B1 KCl | PBEsol | hole conductivity effective mass (directional harmonic mean): 1.589 mₑ | G$_{H}$: 10.00 GPa | polycrystalline Young's modulus (Hill): 25.45 GPa | elastic stiffness c11: 43.65 GPa | elastic stiffness c12: 6.14 GPa | elastic stiffness c44: 6.38 GPa [observed: shear modulus = 10 GPa (cubic, 293 K, polycrystal average from single-crystal data), Young's modulus = 24 GPa (single crystal, 298 K, forged), C11 = 40.5 GPa (sylvite, single crystal, 298 K), C12 = 6.9 GPa (cubic, single crystal, 298 K, adiabatic), C44 = 6.3 GPa (300 K)]
LuVSe$_{4}$ [I4$_{1}$/amd] | PBE (remark: doubtful: the gap is so narrow that the bands may be inverted) | hole conductivity effective mass (directional harmonic mean): 0.917 mₑ
rorisite (CaFCl) [P4/nmm], -1.5% equibiaxial strain in (001) | r2SCAN | hole conductivity effective mass (directional harmonic mean): 5.379 mₑ | energy relative to the unstrained structure: 2.173 meV/atom | avg. in-plane stress (+ = tension): -1.258 GPa
rock-salt MgS | r2SCAN | hole conductivity effective mass (directional harmonic mean): 0.526 mₑ
TiNiGe half-Heusler | LDA | hole conductivity effective mass (directional harmonic mean): 0.884 mₑ | G$_{H}$: 96.25 GPa | polycrystalline Young's modulus (Hill): 244.0 GPa | elastic stiffness c11: 286.8 GPa | elastic stiffness c12: 118.7 GPa
InAl2BN4 [P-42m], +2% uniaxial strain along [001] | LDA+SOC | hole conductivity effective mass (directional harmonic mean): 0.556 mₑ
Al$_{2}$PSb [P-4m2], -0.75% [001] uniaxial strain | WC | hole conductivity effective mass (directional harmonic mean): 0.238 mₑ
B1 NaCl, P = 2 GPa | PBE+D3(BJ) | hole conductivity effective mass (directional harmonic mean): 1.201 mₑ